DFT results

hydroxylated (1-102)-oriented α-Al2O3 slab with 4.1 singly coordinated and 4.1 bridging OH groups per nm², C atom (bonded to H and 2 C; 2.4 Å above the adsorbate-free surface's top heavy atom; one of 2 alike) of intact adsorbed pyridine, adsorption density 0.82 nm⁻²
functional: r2SCAN+rVV10
C–H bond length: 1.08 Å
shortest C–C bond length: 1.38 Å
longest C–C bond: 1.39 Å

hydroxylated wurtzite ZnO(0001), with 5.6 bridging OH per nm², C atom (in C2H5; bonded to 3 H and C) of reacted AlEt3 (split into C4H10Al (on O) and C2H5 (on Zn)), coverage 0.92 per nm²
functional: r2SCAN+rVV10
remark: the slab has an unscreened polarization field; other products may be lower
C–H bond length: 1.10 Å
C–C bond length: 1.53 Å
height above the topmost non-hydrogen atom of the adsorbate-free surface: 1.4 Å